Simulation summary

crystal & case & functional & remark & result \\
\hline
H substituting for one Mo atom 0.7 Å beneath the stepped Mo(321) surface & H sits at the side of the vacancy, whose formation is included & r²SCAN+rVV10 on rescaled rev-vdW-DF2 geometries & the same calculation in rev-vdW-DF2 missed its lab check on pure metals; metastable, as the impurity lies lower away from the site & energy to substitute H for Mo, with H from ½ H$_{2}$(g) and Mo returned to Mo(s) 0.88 eV; segregation energy ΔE$_{seg}$ referenced to a like site 4.0 Å beneath the surface (negative values favour this site) -1.82 eV \\
Rh(111) slab with a single Nb-for-Rh substitution at 2.2 Å depth & - & BEEF-vdW on rescaled rev-vdW-DF2 geometries & the same calculation in rev-vdW-DF2 missed its lab check on pure metals & formation energy of substitutional Nb on the Rh site (referenced to the elemental solids) -2.39 eV; segregation energy ΔE$_{seg}$ referenced to a like site 4.3 Å beneath the surface (negative values favour this site) -0.53 eV \\
Rh_Si in CoSi(100) (Co/Si-terminated, site depth 4.4 Å) & - & rev-vdW-DF2 & this method missed its lab check on pure metals; the clean slab may be magnetic & formation energy of substitutional Rh on the Si site (referenced to the elemental solids) 2.16 eV \\
Ga on Ni's site in amorphous Ni50Zr50 & mean over sites & RPBE on r²SCAN geometries & not checked against measurements; a learned potential made the glass; only 2 sites gave a value & substitutional formation energy referenced to bulk Ga and bulk Ni 0.11 eV \\
Mg at an Ru site in a-Ru$_{80}$P$_{20}$ & mean over sites & r2SCAN & not checked against measurements; a learned potential made the glass & substitutional formation energy referenced to bulk Mg and bulk Ru -0.33 eV \\
Mo in place of one Si atom in the top plane of the Ni/Si-terminated NiSi(010) surface & axes b < a < c & BEEF-vdW on rescaled rev-vdW-DF2 geometries & the same calculation in rev-vdW-DF2 missed its lab check on pure metals & formation energy of substitutional Mo on the Si site (referenced to the elemental solids) 2.18 eV; segregation energy ΔE$_{seg}$ referenced to a like site 5.0 Å beneath the surface (negative values favour this site) -0.61 eV \\
Bi at an Ru site in a-Ru$_{50}$Ta$_{50}$ & mean over sites & PBEsol on r²SCAN geometries & not checked against measurements; a learned potential made the glass; only 2 sites gave a value & substitutional formation energy referenced to bulk Bi and bulk Ru 1.91 eV \\
Si/Ti-terminated TiSi(210) with one Ti atom 3.1 Å below the surface replaced by I & axes b < c < a, I relaxes off the site & rev-vdW-DF2 & this method missed its lab check on pure metals; metastable, as a structure with a displaced host atom lies lower & formation energy of substitutional I on the Ti site relative to HI(g) − 1/2 H$_{2}$(g) and Ti(s) 4.97 eV; segregation energy ΔE$_{seg}$ referenced to a like site 5.1 Å beneath the surface (negative values favour this site) -1.15 eV \\
Sn at an W site in a-W$_{39}$Si$_{23}$N$_{38}$ & mean over sites & RPBE on r²SCAN geometries & not checked against measurements; a learned potential made the glass & substitutional formation energy referenced to bulk Sn and bulk W 1.40 eV \\
Mg substituting for one Ru atom 0.8 Å beneath the stepped Ru(10-15) surface & - & r²SCAN+rVV10 on rescaled rev-vdW-DF2 geometries & the same calculation in rev-vdW-DF2 missed its lab check on pure metals & formation energy of substitutional Mg on the Ru site (referenced to the elemental solids) -0.90 eV; segregation energy ΔE$_{seg}$ referenced to a like site 3.9 Å beneath the surface (negative values favour this site) -1.38 eV \\
As_Ni defect at a site 5.2 Å under the (100) surface of ferromagnetically ordered Ni & - & r²SCAN+rVV10 on rescaled rev-vdW-DF2 geometries & the same calculation in rev-vdW-DF2 missed its lab check on pure metals & substitutional formation energy E$_{f}$ (μ_As from gaseous AsH$_{3}$ minus 3/2 H$_{2}$, μ_Ni from ferromagnetic solid Ni) -1.09 eV \\
substitutional Nb replacing one Si atom at a depth of 0.3 Å beneath the Si-terminated C49-TiSi$_{2}$(021) surface & axes a < c < b & rev-vdW-DF2 & this method missed its lab check on pure metals; the real surface would probably be partly covered by its own adatoms & formation energy of substitutional Nb on the Si site (referenced to the elemental solids) 1.53 eV; segregation energy ΔE$_{seg}$ referenced to a like site 5.1 Å beneath the surface (negative values favour this site) -0.61 eV \\
H_Co defect at a site 1.9 Å under the (0001) surface of ferromagnetically ordered Co & H sits at the side of the vacancy, whose formation is included & rev-vdW-DF2 & this method missed its lab check on pure metals & E$_{f}$(H_Co) with μ_H = ½ E(H$_{2}$, g) and μ_Co from ferromagnetic bulk Co 1.82 eV; segregation energy ΔE$_{seg}$ referenced to a like site 4.0 Å beneath the surface (negative values favour this site) -0.02 eV \\
Nb at an Ti site in a-Ti$_{47}$N$_{33}$O$_{20}$ & mean over sites & r2SCAN & not checked against measurements; a learned potential made the glass & substitutional formation energy referenced to bulk Nb and bulk Ti 1.24 eV \\
Pt substituting for one Zr atom at a depth of 1.1 Å in Si-terminated ZrSi$_{2}$(021) & axes c < a < b & RPBE on rescaled rev-vdW-DF2 geometries & the same calculation in rev-vdW-DF2 missed its lab check on pure metals & formation energy of substitutional Pt on the Zr site (referenced to the elemental solids) 1.26 eV; segregation energy ΔE$_{seg}$ referenced to a like site 4.6 Å beneath the surface (negative values favour this site) -1.30 eV \\
single Br_N substitution in the top atomic plane of the N-terminated (10-11) surface of ε-TaN & Br relaxes off the site & r²SCAN+rVV10 on rescaled rev-vdW-DF2 geometries & the same calculation in rev-vdW-DF2 missed its lab check on pure metals & E$_{sub}$(Br_N), Br from HBr(g) less ½ H$_{2}$, N to NH$_{3}$(g) less 3/2 H$_{2}$ -0.29 eV; segregation energy ΔE$_{seg}$ referenced to a like site 4.8 Å beneath the surface (negative values favour this site) -8.17 eV \\
Ag at an Ru site in a-Ru$_{50}$Zr$_{50}$ & mean over sites & PBEsol on r²SCAN geometries & not checked against measurements; a learned potential made the glass & substitutional formation energy referenced to bulk Ag and bulk Ru 0.50 eV \\
W(100) slab with a single H-for-W substitution at 3.1 Å depth & H sits at the side of the vacancy, whose formation is included & r²SCAN+rVV10 on rescaled rev-vdW-DF2 geometries & the same calculation in rev-vdW-DF2 missed its lab check on pure metals & energy to substitute H for W, with H from ½ H$_{2}$(g) and W returned to W(s) 3.15 eV; segregation energy ΔE$_{seg}$ referenced to a like site 4.6 Å beneath the surface (negative values favour this site) -0.48 eV \\
Ag in place of one Ti atom in the top plane of the Ti(0001) surface & - & rev-vdW-DF2 & this method missed its lab check on pure metals; magnetic, but relaxed without spin & formation energy of substitutional Ag on the Ti site (referenced to the elemental solids) -0.58 eV; segregation energy ΔE$_{seg}$ referenced to a like site 4.5 Å beneath the surface (negative values favour this site) -0.69 eV \\
Ta at an Pd site in a-Pd$_{80}$Si$_{20}$ & mean over sites & r2SCAN & not checked against measurements; a learned potential made the glass & substitutional formation energy referenced to bulk Ta and bulk Pd 0.02 eV \\
P substituting for one Si atom at a depth of 2.1 Å in Sc-terminated ScSi(010) & axes c < a < b & r²SCAN+rVV10 on rescaled rev-vdW-DF2 geometries & the same calculation in rev-vdW-DF2 missed its lab check on pure metals; run without spin, though it may be magnetic & formation energy of substitutional P at the Si site relative to PH$_{3}$(g) − 3/2 H$_{2}$(g) and Si(s) -0.81 eV \\
one H dopant at a first-layer Cu lattice site of the Cu(110) slab & H sits at the side of the vacancy, whose formation is included & r²SCAN+rVV10 on rescaled rev-vdW-DF2 geometries & the same calculation in rev-vdW-DF2 missed its lab check on pure metals; metastable, as the impurity lies lower away from the site & energy to substitute H for Cu, with H from ½ H$_{2}$(g) and Cu returned to Cu(s) 0.10 eV; segregation energy ΔE$_{seg}$ referenced to a like site 3.7 Å beneath the surface (negative values favour this site) -1.24 eV \\
one Nb-for-Al substitution 2.3 Å deep in θ-CuAl$_{2}$(001) with Al termination & - & RPBE on rescaled rev-vdW-DF2 geometries & the same calculation in rev-vdW-DF2 missed its lab check on pure metals & formation energy of substitutional Nb on the Al site (referenced to the elemental solids) 0.42 eV; segregation energy ΔE$_{seg}$ referenced to a like site 4.7 Å beneath the surface (negative values favour this site) 0.21 eV \\
V at an Ta site in a-Ni$_{50}$Ta$_{50}$ & mean over sites & PBEsol on r²SCAN geometries & not checked against measurements; a learned potential made the glass; only 2 sites gave a value & substitutional formation energy referenced to bulk V and bulk Ta -0.04 eV \\
Ir-substituted TaSi$_{2}$(10-12) (Si-terminated, one Si → Ir, site depth 0.4 Å) & - & RPBE on rescaled rev-vdW-DF2 geometries & the same calculation in rev-vdW-DF2 missed its lab check on pure metals & formation energy of substitutional Ir on the Si site (referenced to the elemental solids) 0.83 eV; segregation energy ΔE$_{seg}$ referenced to a like site 4.2 Å beneath the surface (negative values favour this site) -0.33 eV \\
Sc_Rh in RhAl(110) (Al/Rh-terminated, site depth 2.3 Å) & - & rev-vdW-DF2 & this method missed its lab check on pure metals & formation energy of substitutional Sc on the Rh site (referenced to the elemental solids) 1.24 eV; segregation energy ΔE$_{seg}$ referenced to a like site 4.3 Å beneath the surface (negative values favour this site) -1.03 eV \\
W at an Zr site in a-Ni$_{50}$Zr$_{50}$ & mean over sites & RPBE on r²SCAN geometries & not checked against measurements; a learned potential made the glass; only 2 sites gave a value & substitutional formation energy referenced to bulk W and bulk Zr 1.04 eV \\
Pt(111) slab with a single Zr-for-Pt substitution at 2.3 Å depth & - & BEEF-vdW on rescaled rev-vdW-DF2 geometries & the same calculation in rev-vdW-DF2 missed its lab check on pure metals & formation energy of substitutional Zr on the Pt site (referenced to the elemental solids) -4.75 eV; segregation energy ΔE$_{seg}$ referenced to a like site 4.6 Å beneath the surface (negative values favour this site) -0.43 eV \\
single Mg-for-Si substitution 5.1 Å under the mixed Si–Ti termination of Ti$_{5}$Si$_{3}$(0001) & - & BEEF-vdW on rescaled rev-vdW-DF2 geometries & the same calculation in rev-vdW-DF2 missed its lab check on pure metals; run without spin, though it may be magnetic & formation energy of substitutional Mg on the Si site (referenced to the elemental solids) 3.41 eV \\
Mo in place of one Si atom 2.3 Å below the Mo/Si-terminated tetragonal MoSi2(110) surface & - & BEEF-vdW on rescaled rev-vdW-DF2 geometries & the same calculation in rev-vdW-DF2 missed its lab check on pure metals & formation energy of substitutional Mo on the Si site (referenced to the elemental solids) 2.25 eV; segregation energy ΔE$_{seg}$ referenced to a like site 4.5 Å beneath the surface (negative values favour this site) -0.83 eV \\